First-principles data

formula; space group; case; functional; result
MoP2; Pnma; -; DFT (r2SCAN); energy of formation -0.39 eV per atom
LiMnCrO4; P4_122; (1 1 0) facet, slab: large; the study of adsorption in HSE06+D4 (starting from r2SCAN's structures); adsorption energy of OH by HSE06+D4 0.74 eV
Tb7MnBr12; R-3; -; r2SCAN+rVV10; "shear modulus 14 GPa; Young's modulus 35 GPa"
AlZr3Ti5WO20; P-1; -; DFT (r2SCAN); net moment 0.00 μB per atom
ZrTaN3; Cmcm; (0 1 1) facet; DFT (r2SCAN); adsorption energy of whole CH4 in r2SCAN -0.09 eV
Ta3Re2; I4/mmm; -; revTPSS; net moment 0.00 μB per atom
ScCu24Al7; Fm-3m; (1 1 1) facet; DFT (r2SCAN); surface energy 1.74 J/m²
ScHfRe3Al; P6_3mc; -; DFT (r2SCAN); net moment 0.00 μB per atom